Computed values

compound & space group & case & theory & remark & result & experiment \\
\hline
SnSi4C2Ge3 & Cm & -1% uniaxial strain along [001] & PET-OMat-S (machine-learned potential) & - & V/N 17.2 A^3/atom & - \\
Ga$_4$Te$_2$SeS & P3m1 & - & r²SCAN+D4 & doubtful: it includes the strain energy of another functional's geometry & formation energy per atom -0.52 eV atom⁻¹ & - \\
Th2AsO2I & P4mm & - & r²SCAN & - & V/N 22.9 A^3/atom & - \\
ordered HgS$_{0.5}$Se$_{0.5}$ & P3m1 & ε_[0001] = +2%, uniaxial & Stillinger-Weber (force field) & - & lowest zone-center optical phonon frequency (negative if imaginary) 49.98 cm-1 & - \\
ordered Ge$_{0.25}$Si$_{0.75}$ & Cm & - & GGA-PBEsol & - & V/N 20.8 A^3/atom & - \\
OsSbSe & P2$_1$/c & biaxially strained by +1.6% in the (001) plane & GGA-PBEsol & - & strain energy 10.11 meV/atom; mean in-plane normal stress in the tension-positive convention 5.164 GPa & - \\
wurtzite cadmium monosulfide & P6$_3$mc & biaxially strained by -0.8% in the (0001) plane & LDA & - & calculated bandgap 0.91 eV & unstrained CdS (greenockite, P63mc): band gap 2.4 eV \\
Ta3V7Si6 & P-62m & - & GGA-PBEsol & - & formation energy per atom -0.63 eV atom⁻¹ & - \\